tetragonal Be2Zn3SSe4 [I-4m2, no. 119], P_S, 1 of 5 replaced by DFT-PBEsol -> calculated maximum gap around the Fermi energy 1.727 eV, calculated energy separation between the highest filled and lowest empty states 0.000 eV
(0001) rhombohedral Fe4Co3 surface [R-3m, no. 166], 17.0 Å slab by DFT (LDA) -> largest on-site spin moment 2.915 μB
(001) orthorhombic Rh5In6 surface [Immm, no. 71], 13.6 Å slab by HSEsol (remark: doubtful: it includes the strain energy of another functional's geometry) -> surface formation energy 1.4 J/m^2
tetragonal Hf8Si [I4/mmm, no. 139] by r2SCAN+SOC -> DOS near EF (about ±0.4 eV) 0.950 states/eV per atom
GeTiTe3, I_Te in a sheet, 1 of 24 replaced by optB86b-vdW -> DOS near EF (about ±0.4 eV) 0.754 states/eV per atom
magnesium metasilicate post-perovskite, Rh_Mg, 1 of 12 replaced by mTASK -> total magnetization of the cell 0.998 μB, largest on-site spin moment 0.810 μB
Al5P2As2Sb [R3m], Si substituting for P (site 1 of 2), 1 in 8 by hybrid DFT (HSE06) -> calculated energy separation between the highest filled and lowest empty states 0.000 eV
Fe2O3 [R-3c], F substituting for O, 4.17% F by DFT (r2SCAN) (remark: doubtful: the cells may be in different spin or electronic states, so their differences needn't come from the stated change) -> total magnetization of the cell 79 μB
monoclinic barium bismuth oxyborate [C2/m, no. 12], neutral v_Bi, 42-site supercell, all Δμ = 0 relative to the elemental phases by DFT (r2SCAN) -> E_form 5.6 eV
orthorhombic Zn5Se4Te [Imm2, no. 44] by DFT (r2SCAN) -> lattice parameter a 4.075 Å, b lattice parameter 20.36 Å, unit-cell parameter c 5.744 Å
tetragonal Ti2Ir [I4/mmm, no. 139], neutral v_Ti, 27 atoms/cell by DFT (r2SCAN) -> DOS near EF (about ±0.4 eV) 0.756 states/eV per atom
rhombohedral Au6CuSn12 [R-3, no. 148] by DFT-PBEsol (remark: without LO-TO splitting) -> ω_max(Γ) 192 cm^-1